First-principles data

DFT-PBEsol run on GaAl2As3 (100) (space group Pmn2_1), 10.0 Å film finished: E_vac − E_VBM = 5.2 eV
DFT-PBEsol run on Mn2NiO8, two-dimensional crystal finished: E_vac − E_VBM = 7.6 eV
HSE06+D3 run on phosphonium bromide (space group P4/nmm), two-dimensional crystal, 3 layers finished: E_vac − E_VBM = 7.8 eV
rev-vdW-DF2 run on In3Ga3Se4Te2 (space group Cm), two-dimensional crystal, 1 layer (remark: doubtful) finished: E_vac − E_VBM = 5.6 eV
DFT-HSE06 run on Rb2AgNbS4 (100) (space group Fddd), 5.8 Å film finished: E_vac − E_VBM = 4.3 eV
DFT-PBEsol run on Ga3PSb2 (11-20) (space group P3m1), 4.2 Å film finished: E_vac − E_VBM = 5.1 eV
r²SCAN+SOC run on La2Pt2SbP (11-20) (space group P3m1), 8.8 Å film finished: E_vac − E_VBM = 3.9 eV
BEEF-vdW run on Sn2Te5 (space group C2/m), (010) surface, 4.3 Å film finished: E_vac − E_VBM = 5.1 eV
DFT-r2SCAN run on CdHgS2 (11-20) (space group R3m), 4.1 Å film finished: E_vac − E_VBM = 6.0 eV
SG4 run on Zn2OSe (space group I-42d), (110) surface, 7.2 Å film finished: E_vac − E_VBM = 5.5 eV
DFT-PBEsol run on K2HgCl4 (space group C2/m), (001) surface, 13.8 Å film finished: E_vac − E_VBM = 5.8 eV
DFT-r2SCAN run on Ba2MgAsSb (100) (space group Cmc2_1), 4.7 Å film finished: E_vac − E_VBM = 2.6 eV
DFT-HSE06 run on TlCdInBr6, (11-20)-cut slab, about 10 Å thick, with I for the outermost Br finished: E_vac − E_VBM = 7.1 eV
DFT-HSE06 run on PbN3Br (010) (space group Pnma), 4.2 Å film finished: E_vac − E_VBM = 6.9 eV
HSEsol run on Sc2AlNbO7 (010) (space group Cm), 13.3 Å film finished: E_vac − E_VBM = 7.4 eV
DFT-r2SCAN run on Rb4SeTe (11-20) (space group R-3m), 11.6 Å film finished: E_vac − E_VBM = 3.5 eV